Compound  Symmetry  Method  Magnetic moment per atom [μB/atom]
La<sub>4</sub>MgMo<sub>2</sub>O<sub>12</sub>  #148  r2SCAN+U  0.00
Ni2Rh  I4/mmm  DFT (r2SCAN)  0.85
AgCdGaTe3  Cm  r2SCAN+rVV10  0.00
ordered GaSe<sub>0.5</sub>S<sub>0.5</sub>  #164  r2SCAN+rVV10  0.00